Computed values

Rb₂Sb₂SSe₃ [P1, triclinic], P_Se (site 1 of 3), 1 in 12 by HSE06 => a 6.864 angstrom, cell length b 7.018 angstrom, c 7.146 angstrom, mean distance between the dopant and its 2 nearest neighbours 2.521 angstrom, volume change per atom 0.220 %
VIr₂Zn [P4/mmm, tetragonal] by r²SCAN => a 2.826 angstrom, c 6.851 angstrom, mass density 15.20 g/cm^3, average nearest-neighbour interatomic distance 2.613 angstrom, minimum interatomic distance 2.594 angstrom
Mg₃Y₃Ir₂Zn [P31m, trigonal], La_Y, 1 in 9 by r²SCAN => a 7.369 angstrom, c 4.057 angstrom, mean distance between the dopant and its 11 nearest neighbours 3.213 angstrom, volume change per atom 1.116 %
SnGe₃Se₈ [C2, monoclinic], Si_Ge (site 2 of 2), 8.33% Si by HSE06 => a 8.588 angstrom, cell length b 9.666 angstrom, c 8.600 angstrom, mean distance between the dopant and its 4 nearest neighbours 2.280 angstrom, volume change per atom -0.455 %
CdHg2SeTe2 [C2], Al substituting for Cd, 1 in 4 by r²SCAN => a 7.528 angstrom, cell length b 4.692 angstrom, c 10.45 angstrom, mean distance between the dopant and its 4 nearest neighbours 2.659 angstrom, volume change per atom -2.336 %
PbSn2S2Se [Cmc21] by HSE06 => a 17.96 angstrom, cell length b 6.194 angstrom, c 6.089 angstrom, mass density 5.763 g/cm^3, average nearest-neighbour interatomic distance 2.716 angstrom, minimum interatomic distance 2.589 angstrom
Ni₁₀Sn₃ [P6₃/m, hexagonal], In_Sn, 1 in 6 by r²SCAN => a 6.992 angstrom, c 7.685 angstrom, mean distance between the dopant and its 13 nearest neighbours 2.689 angstrom, volume change per atom 0.060 %
AuAg₂Sn [I4̄m2, tetragonal], Pd_Au, 1 in 8 by r²SCAN => a 4.334 angstrom, c 7.988 angstrom, mean distance between the dopant and its 12 nearest neighbours 2.955 angstrom, volume change per atom -0.866 %
U₂Co₂In [P4/mbm, tetragonal], Y_U, 1 in 12 by r²SCAN => a 7.350 angstrom, c 3.306 angstrom, mean distance between the dopant and its 6 nearest neighbours 2.937 angstrom, volume change per atom 0.703 %
NiO [R-3m] by PBEsol => a 2.923 angstrom, c 7.088 angstrom [lab value: a = 4.18 Å (NaCl type, rhombohedrally distorted)]
TiNi₂Ga [P4/mmm, tetragonal] by r²SCAN => a 3.022 angstrom, c 5.576 angstrom, mass density 7.663 g/cm^3, average nearest-neighbour interatomic distance 2.544 angstrom, minimum interatomic distance 2.537 angstrom
HgGe₂S₂ [R3̄m, rhombohedral], Se_S, 1 in 14 by r²SCAN => a 3.610 angstrom, mean distance between the dopant and its 3 nearest neighbours 2.540 angstrom, volume change per atom 0.746 %
Mo₄SSe₂Te₅ [Cm, monoclinic], As_Se (site 2 of 2), 1 in 4 by r2SCAN+rVV10 => a 27.72 angstrom, cell length b 3.448 angstrom, c 5.966 angstrom, mean distance between the dopant and its 3 nearest neighbours 2.519 angstrom, volume change per atom -1.013 %
B4PAs2Sb [Pmm2] by r²SCAN => a 3.415 angstrom, cell length b 3.418 angstrom, c 9.716 angstrom
thallium(III) oxychloride, 2D sheet by HSE06 => a 3.680 angstrom, cell length b 4.189 angstrom, vertical height h between the lowest and highest atoms 5.789 angstrom
NaGdSe₂ [R3̄m, rhombohedral], S_Se, 25% S by PBEsol => a 4.092 angstrom, c 20.40 angstrom, mean distance between the dopant and its 6 nearest neighbours 2.860 angstrom, volume change per atom -2.908 %
Ra₂ScSbO₆ [Fm3̄m, cubic] by HSE06 => a 8.308 angstrom, mass density 8.278 g/cm^3, average nearest-neighbour interatomic distance 2.209 angstrom, mean interatomic distance between radium and its 12 nearest neighbouring atoms 2.938 angstrom
Sn2Ge5Si5 [P-4m2] by r²SCAN => a 4.048 angstrom, c 17.18 angstrom
La₂Rh₄InSn₃ [P4̄m2, tetragonal] by PBEsol => a 4.433 angstrom, c 10.85 angstrom
La₃CSb [Pm3̄m, cubic] by r²SCAN => a 5.188 angstrom, mass density 6.546 g/cm^3, average nearest-neighbour interatomic distance 2.809 angstrom, mean interatomic distance between antimony and its 12 nearest neighbouring atoms 3.669 angstrom
Zr₁₂PS₁₉Te₄, 2D sheet by r²SCAN => a 12.94 angstrom, cell length b 22.41 angstrom, vertical height h between the lowest and highest atoms 3.409 angstrom
CdZnSeTe [R3m], P substituting for Se, 25% P by r²SCAN => a 4.196 angstrom, c 21.91 angstrom, mean distance between the dopant and its 4 nearest neighbours 2.370 angstrom, volume change per atom -3.193 %
HgZn2Te3 [Pm], Sb substituting for Zn (site 4 of 4), 1 in 8 by r²SCAN => a 7.831 angstrom, cell length b 4.484 angstrom, c 10.96 angstrom, mean distance between the dopant and its 4 nearest neighbours 3.001 angstrom, volume change per atom 4.292 %
In₄Ga [P1̄, triclinic] by PBEsol => a 5.881 angstrom, cell length b 5.915 angstrom, c 8.047 angstrom, mass density 7.281 g/cm^3, average nearest-neighbour interatomic distance 3.046 angstrom, mean interatomic distance between gallium and its 12 nearest neighbouring atoms 3.249 angstrom
Pd₃Ge₄ [R3̄m, rhombohedral], Co_Pd (next to 7 Ge and 1 Pd), 1 in 12 by r²SCAN => a 3.911 angstrom, c 27.02 angstrom, mean distance between the dopant and its 8 nearest neighbours 2.447 angstrom, volume change per atom -2.063 %
Cs₂SrMgBi₂ [P4̄m2, tetragonal], Ag_Mg, 1 in 4 by r²SCAN => a 5.397 angstrom, c 9.125 angstrom, mean distance between the dopant and its 4 nearest neighbours 3.303 angstrom, volume change per atom -0.381 %
Ga₃AlP₄ [P3m1, trigonal] by r²SCAN => a 3.848 angstrom, c 25.37 angstrom
W13Cr3 [Amm2], Hf substituting for W (site 2 of 7), 1 in 26 by r²SCAN => a 6.256 angstrom, cell length b 8.826 angstrom, c 8.853 angstrom, mean distance between the dopant and its 14 nearest neighbours 2.914 angstrom, volume change per atom 0.786 %
CaMnF₆ [Fm3̄m, cubic] by HSE06 => a 8.124 angstrom, mass density 2.589 g/cm^3, average nearest-neighbour interatomic distance 1.860 angstrom, minimum interatomic distance 1.803 angstrom [lab value: CaMnF6 (LiSbF6 type, R-3): density = 3.07 g/cm³ (powder, X-ray density)]
Ru2Ni3PtAl6 [P4/mmm], Ag substituting for Ru, 1 in 8 by r²SCAN => a 2.999 angstrom, mean distance between the dopant and its 14 nearest neighbours 2.779 angstrom, volume change per atom 0.601 %
CsLi₂BiBr₆ [R3̄, rhombohedral], Ge_Bi, 1 in 4 by r²SCAN => a 6.953 angstrom, c 26.23 angstrom, mean distance between the dopant and its 6 nearest neighbours 2.654 angstrom, volume change per atom -1.992 %
GeSe2 [I-42d], Sc substituting for Ge, 1 in 10 by r²SCAN => a 5.897 angstrom, c 9.754 angstrom, mean distance between the dopant and its 4 nearest neighbours 2.575 angstrom, volume change per atom 0.428 %